DFT results

Hf3Ti2Sn [Cmmm] / r²SCAN / nearest-neighbour bond length d(Hf–Sn): 2.98 Å / nearest-neighbour bond length d(Hf–Ti): 2.98 Å